With HSE06 on r2SCAN+rVV10 geometries, we obtain for the 180° wall between polar domains on the (10-10) plane of wurtzite BeO (the zigzag inversion boundary IDB*, at +2% biaxial strain across the polar axis) (remark: not checked against measurements) a domain wall energy per unit area of 190.3 mJ/m² and an energy barrier for domain-wall motion by one step, per unit area of 459.8 mJ/m².
With LDA on r2SCAN+rVV10 geometries, we obtain for the 180° domain wall on (10-10) in wurtzite BN (the zigzag inversion boundary IDB*, at -2% biaxial strain across the polar axis) (remark: not checked against measurements) a domain wall energy per unit area of 955.6 mJ/m².
With r2SCAN on r2SCAN+rVV10 geometries, we obtain for the 180° wall between polar domains on the (10-10) plane of wurtzite Al0.926Zn0.037Ti0.037N (the zigzag inversion boundary IDB*, one random arrangement of 216 sites) (remark: not checked against measurements) a domain wall energy per unit area of 225 mJ/m² and a mean barrier for uniform one-step translation of the domain wall without kinks or nuclei of 489 mJ/m².
With r2SCAN+rVV10, we obtain for a 180° wall with an (100) wall plane in the polar o-phase (Pca2_1) of HfO2 (with the tetragonal pattern reversed and the polar layers in register, strained across the polar axis by 0% along a and -1.5% along b) (remark: not checked against measurements) a domain wall energy per unit area of 232.9 mJ/m², an Eb for moving the whole wall by one step via oxygen crossing the cation plane of 36.5 mJ/m², a ΔP_wall, oxygen crossing the cation plane of 134.9 μC/cm2 and a domain-wall expansion (wall-normal) of -5 pm.
With DFT-PBEsol, we obtain for a 180° wall with an (010) wall plane in the polar o-phase (Pca2_1) of Hf0.5Zr0.5O2 (with the tetragonal pattern kept and the polar layers shifted by half a cell, cations ordered in planes that alternate along b) (remark: not checked against measurements) a domain wall energy per unit area of 323.3 mJ/m², a domain-wall migration barrier for a one-step shift of the whole wall, with O staying in its cation tetrahedron of 78.3 mJ/m² and a polarization change across the domain wall, O staying in its cation tetrahedron of 109.1 μC/cm2.
Calculations on a 180° wall with an (100) wall plane in the polar o-phase (Pca2_1) of ZrO2 (with the tetragonal pattern reversed and the polar layers in register, strained across the polar axis by 0% along a and +3% along b) with DFT-r2SCAN (remark: not checked against measurements) yield a domain wall energy per unit area of 308 mJ/m², an Eb for moving the whole wall by one step via oxygen crossing the cation plane of 18.0 mJ/m² and a ΔP_wall, oxygen crossing the cation plane of 139.3 μC/cm2.
Calculations on the 180° wall between polar domains on the (21-30) plane of wurtzite ZnO (an IDB* with a kink every 2½ cells, whose step moves those kinks, at -3% biaxial strain across the polar axis) with HSE06 on r2SCAN+rVV10 geometries (remark: not checked against measurements) yield a domain wall energy per unit area of 192.1 mJ/m² and an energy barrier for domain-wall motion by one step, per unit area of 124.2 mJ/m².
Calculations on the 180° wall between polar domains on the (10-10) plane of wurtzite MgSe (the zigzag inversion boundary IDB*, at -3% biaxial strain across the polar axis) with DFT-PBEsol (remark: not checked against measurements) yield a domain wall energy per unit area of 92.6 mJ/m², an energy barrier for domain-wall motion by one step, per unit area of 226.5 mJ/m² and a polarization change across the domain wall of 111.3 μC/cm2.
With DFT-PBEsol, we obtain for the 180° wall between polar domains on the (21-30) plane of wurtzite InN (an IDB* with a kink every 2½ cells, whose step moves those kinks, at -2% biaxial strain across the polar axis) (remark: not checked against measurements; one structure has almost no gap) a domain wall energy per unit area of 262.3 mJ/m² and an energy barrier for domain-wall motion by one step, per unit area of 167.4 mJ/m².
Calculations on the 180° wall between polar domains on the (10-10) plane of wurtzite AlN (the zigzag inversion boundary IDB*, at -3% biaxial strain across the polar axis) with DFT-PBEsol (remark: not checked against measurements) yield a domain wall energy per unit area of 289.7 mJ/m², an energy barrier for domain-wall motion by one step, per unit area of 686.5 mJ/m² and a polarization change across the domain wall of 297.9 μC/cm2.
With HSE06 on r2SCAN+rVV10 geometries, we obtain for a 180° wall with an (010) wall plane in the polar o-phase (Pca2_1) of Hf0.917La0.042Ta0.042O2 (with the tetragonal pattern kept and the polar layers in register, one random arrangement of 216 sites) (remark: not checked against measurements; a layer may have turned towards the monoclinic phase) a domain wall energy per unit area of 283 mJ/m².
With HSE06 on r2SCAN+rVV10 geometries, we obtain for the 180° wall between polar domains on the (21-30) plane of wurtzite GaP (an IDB* with a kink every 2½ cells, whose step moves those kinks, at +3% biaxial strain across the polar axis) (remark: not checked against measurements) a domain wall energy per unit area of 215.7 mJ/m² and an energy barrier for domain-wall motion by one step, per unit area of 170.9 mJ/m².
Calculations on the 180° domain wall on (110) in polar orthorhombic (Pca21) Zr0.75Hf0.25O2 (with the tetragonal pattern kept and the polar layers in register, cations ordered with one Hf in each 12-atom cell) with DFT-r2SCAN (remark: not checked against measurements) yield a domain wall energy per unit area of 293.4 mJ/m², a domain-wall migration barrier for a one-step shift of the whole wall, with O staying in its cation tetrahedron of 49.1 mJ/m² and a polarization change across the domain wall, O staying in its cation tetrahedron of 103.6 μC/cm2.
Calculations on the 180° domain wall on (100) in polar orthorhombic (Pca21) Hf0.75Zr0.25O2 (with the tetragonal pattern reversed and the polar layers in register, cations ordered with one Zr in each 12-atom cell) with DFT-r2SCAN (remark: not checked against measurements) yield a domain wall energy per unit area of 278.1 mJ/m², an Eb for moving the whole wall by one step via oxygen crossing the cation plane of 43.1 mJ/m² and a ΔP_wall, oxygen crossing the cation plane of 137.8 μC/cm2.
Calculations on the 180° wall between polar domains on the (10-10) plane of wurtzite Al0.750Mg0.167Ta0.083N (the zigzag inversion boundary IDB*, one random arrangement of 216 sites) with LDA on r2SCAN+rVV10 geometries (remark: not checked against measurements) yield a domain wall energy per unit area of 189 mJ/m² and a mean barrier for uniform one-step translation of the domain wall without kinks or nuclei of 308 mJ/m².
Calculations on the 180° wall between polar domains on the (21-30) plane of wurtzite MgS (an IDB* with a kink every 2½ cells, whose step moves those kinks, at -3% biaxial strain across the polar axis) with DFT-PBEsol (remark: not checked against measurements) yield a domain wall energy per unit area of 117.6 mJ/m², an energy barrier for domain-wall motion by one step, per unit area of 88.5 mJ/m² and a polarization change across the domain wall of 122.0 μC/cm2.